Computed values

* Si: the Si(001) surface with 3 Si added, structure 636298: DFT-r2SCAN energy relative to the starting structure -1.29 eV